Simulation summary

Calculations on a shorted capacitor of polar (Pca21) ZrO2 (001) between W(110) electrodes (8 cation planes thick, bcc W strained to fit the film, abrupt single-domain model, polarization counted from cubic fluorite, with 1/2 O added for each outermost cation at its top interface, polarized away from the top interface) with r²SCAN+rVV10 (remark: not checked against measurements) yield a P<sub>⊥</sub> (E = 0, mid-film structure, vs. cubic fluorite) of 58.2 μC cm⁻², a mid-film electric displacement of 59.2 μC cm⁻², a through-thickness strain in the middle of the film relative to bulk strained to the same in-plane lattice of -0.3 % and a mean out-of-plane polar cation–anion off-centring in the bulk material of 0.29 angstrom.
With r²SCAN+rVV10, we obtain for a polar orthorhombic Hf<sub>0.5</sub>Zr<sub>0.5</sub>O<sub>2</sub>(001) thin film (space group Pca2_1) with silicon-terminated CoSi<sub>2</sub>(001) top and bottom electrodes shorted together (8 cation planes thick, ordered alloy, fluorite-type CoSi2 strained to fit the film, abrupt single-domain model, polarization counted from cubic fluorite, with 1/2 O removed and 1/2 F added for each outermost cation at its top interface, polarized away from the top interface) (remark: not checked against measurements; the electrode is strained by up to 5.1%) a P<sub>⊥</sub> (E = 0, mid-film structure, vs. cubic fluorite) of 57.6 μC cm⁻², a mid-film electric displacement of 58.4 μC cm⁻² and a through-thickness strain in the middle of the film relative to bulk strained to the same in-plane lattice of -0.1 %.
Calculations on a shorted BaTiO<sub>3</sub>-based FeCAP (P4mm phase, (001) orientation) with V(001) electrodes (17 cation planes thick, ending in BaO, bcc V strained to fit the film, started as one domain, polarity named as it started) with r²SCAN+rVV10 (remark: not checked against measurements; the electrode is strained by up to 5.9%; the film split into two opposed domains, so its polarization and field are only means; carriers spilled into the film in r2SCAN+rVV10, so barriers and fields reflect a pinned band edge, not the interface) yield a zero-field polarization P<sub>z</sub> of the local structure in the middle of the film of 5.6 μC cm⁻².
Calculations on an MFM capacitor at V = 0 (film: Pca21 ZrO<sub>2</sub> (001), both electrodes: ZrN (111) with N termination) (8 cation planes thick, rock-salt ZrN strained to fit the film, single domain, polarization counted from cubic fluorite) with r²SCAN+rVV10 (remark: not checked against measurements; the electrode is strained by up to 6.2%; an electrode reconstructed; an interface reacted) yield a P<sub>⊥</sub> (E = 0, mid-film structure, vs. cubic fluorite) of 46.0 μC cm⁻², a mid-film electric displacement of 44.1 μC cm⁻² and a through-thickness strain in the middle of the film relative to bulk strained to the same in-plane lattice of 0.0 %.
Calculations on a wurtzite Ga<sub>0.67</sub>Sc<sub>0.33</sub>N(0001) film sandwiched between N-terminated ZrN(111) electrodes under short-circuit conditions (thickness = 8 cation planes, lower-concentration cation in ordered zigzag chains, misfit strain applied to the rock-salt ZrN electrodes, abrupt interfaces and a single domain assumed) with r²SCAN+rVV10 (remark: not checked against measurements; an electrode reconstructed) yield an out-of-plane zero-field polarization of the structure at the film center, relative to the layered hexagonal phase of 108.7 μC cm⁻², a mid-film electric displacement of 103.9 μC cm⁻² and a through-thickness strain in the middle of the film relative to bulk strained to the same in-plane lattice of -0.3 %.
Calculations on a w-Al<sub>0.67</sub>Sc<sub>0.33</sub>N(0001) capacitor (Mo(110) electrodes, shorted, V = 0) (8 cation planes thick, ordered alloy with zigzag chains of the rarer cation, bcc Mo strained to fit the film, abrupt single-domain model, with 1 N removed and 1 O added for each outermost cation at its top interface, polarized toward the top interface) with r²SCAN+rVV10 (remark: not checked against measurements) yield an out-of-plane zero-field polarization of the structure at the film center, relative to the layered hexagonal phase of 105.0 μC cm⁻², a mid-film electric displacement of 105.1 μC cm⁻², a through-thickness strain in the middle of the film relative to bulk strained to the same in-plane lattice of 0.0 % and a mean out-of-plane polar cation–anion off-centring in the bulk material of 0.50 angstrom.
With r²SCAN+rVV10, we obtain for a shorted capacitor of wurtzite Al<sub>0.67</sub>Sc<sub>0.33</sub>N (0001) on Pt(111) and under Pd(111) (8 cation planes thick, ordered alloy with zigzag chains of the rarer cation, fcc Pt and fcc Pd strained to fit the film, abrupt single-domain model, polarized away from the top interface) (remark: not checked against measurements) an out-of-plane zero-field polarization of the structure at the film center, relative to the layered hexagonal phase of 106.6 μC cm⁻², a mid-film electric displacement of 106.9 μC cm⁻², a through-thickness strain in the middle of the film relative to bulk strained to the same in-plane lattice of 0.0 % and a mean out-of-plane polar cation–anion off-centring in the bulk material of 0.50 angstrom.
Calculations on a shorted capacitor of monoclinic (P21/c) HfO2 (001) between Ta-ended TaN(111) electrodes (8 cation planes thick, clamped to the polar phase's lattice, twofold axis a along the polar phase's long axis, rock-salt TaN strained to fit the film, abrupt single-domain model) with r²SCAN+rVV10 (remark: not checked against measurements) yield a P<sub>⊥</sub> (E = 0, mid-film structure, vs. cubic fluorite) of 0.0 μC cm⁻², a mid-film electric displacement of 0.0 μC cm⁻² and a through-thickness strain in the middle of the film relative to bulk strained to the same in-plane lattice of 0.2 %.
Calculations on an MFM capacitor at V = 0 (film: Pca21 HfO<sub>2</sub> (001), both electrodes: TiN (111) with Ti termination) (8 cation planes thick, rock-salt TiN strained to fit the film, abrupt single-domain model, polarization counted from cubic fluorite, with 1/2 O added and 1/2 H added for each outermost cation at its top interface, polarized away from the top interface) with r²SCAN+rVV10 (remark: not checked against measurements) yield a P<sub>⊥</sub> (E = 0, mid-film structure, vs. cubic fluorite) of 55.5 μC cm⁻², a mid-film electric displacement of 55.9 μC cm⁻², a through-thickness strain in the middle of the film relative to bulk strained to the same in-plane lattice of -0.1 % and a mean out-of-plane polar cation–anion off-centring in the bulk material of 0.29 angstrom.
With r²SCAN+rVV10, we obtain for a shorted metal-ferroelectric-metal structure of Pca2_1 Hf<sub>0.5</sub>Zr<sub>0.5</sub>O<sub>2</sub>(001) with W(110) as top and bottom electrodes (8-cation-layer film, cation-ordered, strained bcc W electrodes matching the film, abrupt single domain, cubic fluorite taken as zero polarization, Nb in place of W in the top electrode's first plane, the top interface at the head of P) (remark: not checked against measurements) a P<sub>⊥</sub> (E = 0, mid-film structure, vs. cubic fluorite) of 51.5 μC cm⁻², a mid-film electric displacement of 50.8 μC cm⁻², a through-thickness strain in the middle of the film relative to bulk strained to the same in-plane lattice of -0.1 % and a mean out-of-plane polar cation–anion off-centring in the bulk material of 0.29 angstrom.